| crystal | space group | system | functional | remark | result |
|---|---|---|---|---|---|
| 3C-SiC:Sb (F-43m, [Sb] = 1.8×10²¹ cm⁻³, 3.7% of Si sites) | - | periodic array of neutral dopants, at the undoped r2SCAN lattice, no spin-orbit coupling | r²SCAN | not checked against measurements | Fermi level above the conduction band edge (undoped host with as many electrons in rigid bands) 0.711 eV; density of states at the Fermi level (undoped host with as many electrons in rigid bands) 4.3e+21 per eV per cm³ |
| transition state of the gas-phase reaction Hf(MeCp)2(CH3)2 + SiH3NHSiH3 → Hf(N(SiH3)2)(MeCp)(CH3)2 + MeCpH | - | singlet path; second reactant: a molecular model of an imide bridge; surface modeled: silicon nitride; MeCpH: 1-methylcyclopentadiene | ωB97X-D3(BJ) | - | H-C distance (forming bond) 1.35 Å; H-C Mayer bond order (forming bond) 0.55 |
| reaction 7 Al(CH3CH(CH2)CH3)3(g) + TiBr4(g) → Al3Ti(s) + 4 Al(CH3CH(CH2)CH3)2Br(g) + 13 CH3C(CH2)CH3(g) + 13/2 H2(g) | - | - | ωB97M-V with measured sublimation enthalpies and rev-vdW-DF2's formation energy of the solid | this method missed its lab check | reaction enthalpy at 298 K 6.17 eV |
| ZnO | - | oxygen-site selenium (Se(O)), charge +1, spin 1/2, about C1 symmetry, nucleus: Se with 4 Zn at 2.38 to 2.49 Å, part of the defect and with the most spin | PBEsol on HSE06 geometries | the isotropic part lacks core polarization; in a test radical the isotropic part was over 25% off the all-electron value | isotropic ⁷⁷Se hyperfine coupling a -2.15 MHz; axial ⁷⁷Se hyperfine coupling b (A∥ = a + 2b) 138 MHz |
| Mo(CH₃C(O)CHC(CH₂)O)* → Mo* + CH₃C(O)CHC(CH₂)O* on Mo(321) | - | - | RPBE//rev-vdW-DF2 | - | activation barrier from the adsorbed reactant 1.14 eV |
| amorphous oxide with a metal composition of In:Ga:Zn = 5:1:3 | - | O atom (bonded to 2 In and 1 Zn; 3.32 Å from the defect) at an O vacancy (charge +2; the missing O was bonded to 1 Ga and 2 Zn; nearest metals Zn at 2.4 Å, Ga at 2.5 Å, Zn at 2.7 Å, Zn at 3.0 Å and Zn at 3.4 Å) | HSE06 on r²SCAN geometries | such values missed their lab check; a learned potential made the glass; includes a lasting rearrangement of the glass | quadrupole coupling C_Q of ¹⁷O 5.76 MHz |
| O-site N dopant in low-density a-InGaZnO₄ (5.24 g/cc) | - | at an O site originally bonded to Zn at 1.99 Å, Zn at 2.00 Å, In at 2.05 Å, In at 2.16 Å, Fermi level at the conduction band minimum, against ½N2 and ½O2 | HSE06 | a learned potential made the glass; not checked against measurements, and a related check on crystals missed; one site in one model | formation energy (charge +1) 5.63 eV; formation energy (charge -1) 3.78 eV |
| m-HfO₂ | - | hafnium-site copper (Cu(Hf)), net spin 2 μB at charge -1 and 1 μB at charge -2, in a metastable form at charge -2 | DD-r²SCAN | the spin is unsure | mass-weighted displacement ΔQ between the charge states (-1/-2) 2.08 amu^½ Å; largest displacement of an atom between the charge states (-1/-2) 0.16 Å |
| amorphous In₂O₃ | - | In atom (bonded to 5 O; to 6 O without the defect; 2.58 Å from the defect) at an O vacancy holding two H (charge +2; as one H on metal and a hydroxyl; the missing O was bonded to 4 In; nearest metals In at 2.1 Å, In at 2.5 Å, In at 2.8 Å, In at 2.9 Å and In at 3.5 Å) | LAK on r²SCAN geometries | such values missed their lab check, which had only other elements; a learned potential made the glass | quadrupole coupling C_Q of ¹¹⁵In 116 MHz |
| non-crystalline In-Ga oxide of metal composition In:Ga = 1:2 | - | O atom (neighbours Ga at 1.89 Å (which has 5 O), Ga at 2.07 Å (5 O), In at 2.09 Å (5 O), In at 2.22 Å (6 O); 3.97 Å from the defect) at an O vacancy (charge +2; the missing O was bonded to 2 In and 1 Ga; nearest metals Ga at 2.1 Å, In at 2.4 Å, In at 2.7 Å, Ga at 3.0 Å and Ga at 3.4 Å) | r²SCAN | not checked against measurements; a learned potential made the glass; without the cell's charged background, about 0.2 eV higher per unit of positive charge; with the core hole its sign may differ | initial-state O 1s binding-energy shift (relative to its element's mean in the defect-free film) 0.40 eV; initial-state O 1s binding-energy shift (relative to the same atom without the defect) 0.92 eV |
| isolated neutral Na–Sc atom pair | - | lowest electronic state found, spin-unrestricted | scalar-relativistic CCSD(T) | unlike r2SCAN's | net number of unpaired spins (2.6 Å apart) 0.00 |
| tetragonal TiAl | P4/mmm | cleavage along the (111) plane, L10 structure, cut between atomic planes 2.31 Å apart, with Ti and Al outermost on both sides | r²SCAN | not checked against measurements; r2SCAN probably overstates the clean faces' magnetism | relaxed work of separation (both faces together, in the 1×1 cell) 3.40 J/m²; rigid work of separation (both faces together, unrelaxed) 3.52 J/m²; peak traction (in rigid separation) 23.7 GPa; opening at the peak traction 0.65 Å; rigid work of separation per broken bond 0.51 eV |
| SnO2 (P42/mnm) with P on 6.25% of the Sn sites (1.7×10²¹ cm⁻³) | - | periodic array of neutral dopants, at the undoped r2SCAN lattice, no spin-orbit coupling | TASK on r²SCAN geometries | the same calculation in HSE06 missed its lab check; the Fermi level is uncertain | Fermi level above the valence band edge 3.660 eV; rise of the absorption edge 1.244 eV |
| loss of one F atom from adsorbed SiF₃I to the surface, forming SiF₂I* and F*, on Si-terminated CoSi₂(111) | - | - | harmonic transition-state theory on rev-vdW-DF2 | this method missed its lab check on barriers; a lower path, on which other bonds change too, may exist | log10 of the forward rate constant in s⁻¹ (200 °C) 1.5; log10 of the forward rate constant in s⁻¹ (300 °C) 3.3; log10 of the forward rate constant in s⁻¹ (400 °C) 4.7; log10 of the backward rate constant in s⁻¹ (300 °C, per site at unit coverages) -1.3; log10 of the reaction probability per collision from the gas (300 °C) -10.4 |
| gaseous indium trichloride (InCl3) | - | Cl atom (bonded to In; one of 3 alike), isolated molecule | r²SCAN ΔSCF on r²SCAN+rVV10 geometries | its lab check passed, but lacked some of these elements | core-level Cl 2p3/2 binding energy (from the vacuum level, calibrated to one measured line) 205.93 eV; core-level Cl 2p3/2 binding-energy shift (relative to Cl bonded to H in gaseous HCl) -1.46 eV; initial-state part of the Cl 2p3/2 shift (relative to Cl bonded to H in gaseous HCl) 0.00 eV; final-state (screening) part of the Cl 2p3/2 shift (relative to Cl bonded to H in gaseous HCl) -1.46 eV |
| a 3-atom Co cluster on α-cristobalite SiO2(101) with 4.9 Si-CH3 per nm² | - | unreacted with the surface | r²SCAN+rVV10 | this method missed its lab check; an atom lies within the surface; rests on an intact structure that is metastable against reacting with the surface; the flat form isn't level | energy of the heaped or upright form less the flat-lying form -0.13 eV |
| amorphous Ga-Zn oxide (Ga:Zn = 5:1) | - | O atom (bonded to 3 Ga at 1.81 to 1.93 Å), defect-free, quenched sample 1 | LAK on r²SCAN geometries | such values missed their lab check; a learned potential made the glass | quadrupole coupling C_Q of ¹⁷O 5.56 MHz |
| Si | - | chromium–aluminum defect pair (Crᵢ–Al(Si)), charge 0, spin 5/2, about C3v symmetry, nucleus: Al with 4 Si at 2.36 to 2.49 Å and 1 Cr at 2.51 Å, part of the defect, 2.51 Å from the atom with the most spin | PBEsol on HSE06 geometries | - | quadrupole coupling eQVzz/h of ²⁷Al -12.5 MHz; net spin on the atom (in its Voronoi cell) 0.108 electrons |
| Ge-doped tetragonal Hf₀.₅Zr₀.₅O₂ (P42/nmc) with 6.25% of the cation sites substituted | - | stress-free, one quasi-random Hf15Zr15Ge2O64 cell | r²SCAN+rVV10 | not checked against measurements | shortest edge of the pseudocubic cell 5.054 Å; middle edge of the pseudocubic cell 5.055 Å; longest edge of the pseudocubic cell 5.199 Å |
| dissociation of an isolated RhH₂Cl molecule into RhH₂ and Cl⁻ upon capture of a free electron | - | - | PBE0-D3(BJ)//ωB97X-D3(BJ) | not checked against measurements; a species has a lower, rearranged form | thermochemical threshold energy at 0 K -0.43 eV |
| 3C-SiC | F-43m | Pb on C's site, neutral | PBEsol (partly with r²SCAN force constants) + T-matrix and Boltzmann transport | the same calculation in r2SCAN missed its lab check | lattice thermal conductivity at 300 K (1e17 defects/cm³) 479 W/(m K); lattice thermal conductivity at 300 K (1e18 defects/cm³) 456 W/(m K); lattice thermal conductivity at 300 K (1e19 defects/cm³) 347 W/(m K); lattice thermal conductivity at 300 K (1e20 defects/cm³) 141 W/(m K) |
| amorphous HfAl2O5 | - | reaction Hf-O + H2O → Hf-OH + H-O of one molecule with one Hf-O bond, at one 2 Å bond picked as typical, with the attacked Hf bonded to 7 O, and the leaving O to 1 Al and 2 Hf at angles of 103° and 121° to the bond | r²SCAN+rVV10 | this method missed its lab check on reaction energies; a learned potential made the glass; other bonds change too; the search is unsure in glasses with a metal; the attacked bond doesn't fully break | free energy of reaction (each gas at 1 bar, 25 °C) 0.61 eV; free energy of reaction (each gas at 1 bar, 400 °C) 1.27 eV; free energy of reaction (each gas at 1 bar, 900 °C) 2.12 eV |
| fcc Cu(111) with 4.5 nm⁻² of Cl, randomly deposited and then annealed | - | mean of 2 samples, 89 Å² surface cell | PBEsol + Boltzmann transport | the same calculation in r2SCAN missed its lab check | diffuseness 1 - p of electron scattering (share of drift momentum lost, 0 if specular) 0.596; added resistivity times thickness per surface of a thick film 6.89 μΩ cm nm |
| HCOO-covered Pt(111) | - | 1.29 nm² cell | r²SCAN+rVV10//rev-vdW-DF2 | may be too high, as it was run without spin | mean formation energy per adsorbate (0.8 per nm², against H2O(g), CH4(g) and H2(g)) 1.74 eV; mean formation energy per adsorbate (2.3 per nm², against H2O(g), CH4(g) and H2(g)) 1.70 eV; mean formation energy per adsorbate (3.9 per nm², against H2O(g), CH4(g) and H2(g)) 1.71 eV; mean formation energy per adsorbate (4.7 per nm², against H2O(g), CH4(g) and H2(g)) 1.70 eV; mean formation energy per adsorbate (6.2 per nm², against H2O(g), CH4(g) and H2(g)) 1.71 eV; mean formation energy per adsorbate (7.0 per nm², against H2O(g), CH4(g) and H2(g)) 1.71 eV |
| the gas-phase dissociative ionization e⁻ + NiH → Ni + H⁺ + 2 e⁻ | - | - | B2GP-PLYP-D3(BJ)//ωB97X-D3(BJ) | not checked against measurements; the double hybrid and the other functionals disagree; spin-contaminated | thermochemical threshold energy at 0 K 15.51 eV |
| MoCl₄* + Cl* on a-Ta₂O₅ (from MoCl₅, 4.7 OH/nm², one O moved from the surface to Mo on relaxation) | - | H2 adsorbed, 1.27 nm² cell | transition-state theory on optB88-vdW//r²SCAN+rVV10 | not checked against measurements; one patch of a glass that a learned potential made; the precursor's own reaction is doubtful; the reference surface relaxed to a lower form; the slab has a lower form | Arrhenius activation energy of molecular desorption (250 °C) 0.04 eV; log10 of the rate constant of molecular desorption in s⁻¹ (150 °C) 12.1; log10 of the rate constant of molecular desorption in s⁻¹ (250 °C) 12.2; log10 of the rate constant of molecular desorption in s⁻¹ (350 °C) 12.3; log10 of the rate constant of molecular desorption in s⁻¹ (450 °C) 12.3 |
| the reaction Al(CH2CHCH2)(C2H5)2* → Al(CH2CHCH2)(C2H5)* + C2H5* on Al/Co-terminated CoAl(110) | - | - | optB88-vdW//rev-vdW-DF2 | this method puts whole depositions too far uphill; a bond is so stretched that an adsorbate may be little more than its pieces | reaction energy (each species adsorbed separately) -0.18 eV |
| the aqueous equilibrium [NbO(OH)4(H2O)]⁻ + C3H4O4 ⇌ [NbO(C3H2O4)(OH)2(H2O)]⁻ + 2 H2O | - | ligand, in any protonation state: malonate | LC-ωPBE-D3(BJ)/SMD//B3LYP-D4 with no outer waters | not checked against measurements, and ωB97M-V/SMD's mean absolute error on binding constants is 8.1 log units | log10 of the equilibrium constant at 25 °C 14.0 |
| 3-atom gold cluster on the (111) surface of aluminum | - | unreacted with the surface | RPBE | the same calculation in r2SCAN+rVV10 missed its lab check | energy of the heaped or upright form less the flat-lying form 0.77 eV |
| reaction Ti(N(CH3)2)4* → Ti(N(CH3)2)3* + N(CH3)2* on Si-terminated C54-TiSi2(111) | - | - | rev-vdW-DF2 | this method puts whole depositions too far uphill | reaction energy (each species adsorbed separately) -0.41 eV |
| gas-phase reaction WOF4(SMe2) → WOF4 + Me2S | - | - | a collision-limit estimate on ωB97M-V//PBE0-D3(BJ) | not checked against measurements | log10 of an upper bound on the high-pressure rate constant in s⁻¹ (200 °C) 9.4; log10 of an upper bound on the high-pressure rate constant in s⁻¹ (300 °C) 10.8; log10 of an upper bound on the high-pressure rate constant in s⁻¹ (400 °C) 11.8 |
| Si₀.₅Ge₀.₅(100)-(2×1) surface, each dimer atom capped by one H | - | etch step (*Ge)(*GeH)(*Si)SiH + HF(g) + HF(g) → (*Ge)(*GeH)(*Si)SiF + HF(g) + H2(g) (HF replacing H, with a second HF as the proton's relay), at a site where one Si atom starts bonded to H at 1.49, Si at 2.36, Ge at 2.40, Ge at 2.45 Å, 1.22 nm² cell | r²SCAN+rVV10 | this method missed its lab check on barriers; one random arrangement of the alloy | activation barrier (from the adsorbed state) 1.14 eV; transition-state energy (relative to the separated reactants) 0.55 eV; reverse barrier (from the adsorbed products) 2.01 eV |